VN3S2Br2 (space group P-1) by r2SCAN+rVV10 → electron mass (at 10° from [101]) 4.6 m_e, electron mass (at 15° from [1−10]) 14 m_e, electron mass (at 9° from [11−1]) 22 m_e
InCrSnCl$_{6}$ (space group P312) by r2SCAN+U+rVV10 → electron mass (in the ab plane) 3.7 m_e, electron mass (along c) 3.4 m_e
triclinic BiNbO$_{4}$ by r2SCAN → electron mass (at 22° from the normal to the ab plane) 1.1 m_e, electron mass (at 4° from b) 2.1 m_e, electron mass (at 21° from the normal to the bc plane) 2.8 m_e
γ′-V$_{2}$O$_{5}$ by r2SCAN → electron mass (along b) 0.82 m_e, electron mass (along c) 3.7 m_e, electron mass (along a) 4.9 m_e
Ge$_{2}$SiSe$_{6}$ (space group C2/c) by r2SCAN+rVV10 → electron mass (at 2° from the normal to the bc plane) 0.39 m_e, electron mass (along b) 0.48 m_e, electron mass (at 2° from c) 3.6 m_e
GeTe$_{2}$ (space group Fdd2) by r2SCAN+rVV10 → electron mass (along a) 0.68 m_e, electron mass (along b) 0.92 m_e, electron mass (along c) 1.6 m_e
Ti$_{2}$CoIrAs$_{2}$ (space group Pm) by r2SCAN → electron mass (at 2° from a) 1.9 m_e, electron mass (along b) 2.9 m_e, electron mass (at 2° from the normal to the ab plane) 10 m_e
Rb$_{2}$NaScBr$_{6}$ (space group I4/m) by r2SCAN+rVV10 → electron mass (in the ab plane) 6.4 m_e, electron mass (along c) 3.2 m_e
double perovskite Cs$_{2}$AgAuCl$_{6}$ (space group I4/mmm) by r2SCAN+rVV10 → electron mass (in the ab plane) 0.27 m_e
RbMnPO$_{4}$ (space group P2$_{1}$) by r2SCAN+U → electron mass (at 19° from [10−1]) 0.52 m_e, electron mass (across that direction) 0.50 m_e
K$_{2}$ScSbTe$_{4}$ (space group P2/m) by r2SCAN+rVV10 → electron mass (along b) 0.25 m_e, electron mass (at 6° from a) 0.43 m_e, electron mass (at 6° from the normal to the ab plane) 1.5 m_e
RbSrZnCl$_{5}$ (space group C2/c) by r2SCAN+rVV10 → electron mass (along b) 0.45 m_e, electron mass (at 11° from the normal to the bc plane) 0.46 m_e, electron mass (at 11° from c) 0.53 m_e
Na$_{4}$Y$_{3}$BiO$_{8}$ (space group R$\bar{3}$m) by r2SCAN → electron mass (in the ab plane) 2.2 m_e, electron mass (along c) 7.4 m_e
AgTcF$_{5}$ (space group C2/c) by r2SCAN → electron mass (along c) 0.52 m_e, electron mass (normal to the bc plane) 24 m_e, electron mass (along b) 41 m_e
CaPdO(AsO4) (space group P-1) by r2SCAN → electron mass (at 4° from c) 0.26 m_e, electron mass (at 15° from b) 3.8 m_e, electron mass (at 7° from the normal to the bc plane) 18 m_e
SrP$_{7}$ (space group P2$_{1}$/c) by r2SCAN → electron mass (along b) 0.76 m_e, electron mass (at 6° from a) 0.83 m_e, electron mass (at 6° from the normal to the ab plane) 1.4 m_e